DFT results

free-standing 6-cation-layer (0001) slab of hexagonal P-3m1 La2O3, indexed on a 3.9 × 3.9 × 6.1 Å cell, 2×2 cell, bare, doped with 1 Si for La and 1 N for O per 53 Å² cell, dopants in the outermost cation layer / r2SCAN+rVV10 (remark: not checked against measurements; includes a lasting rearrangement of the host) / mean effective coordination number of Si 4.0 / mean bond length of Si 1.698 Å / mean Bader charge of Si 3.12 e / mean number of cations bound to N 4 / mean bond length of N 2.370 Å / mean Bader charge of N -2.03 e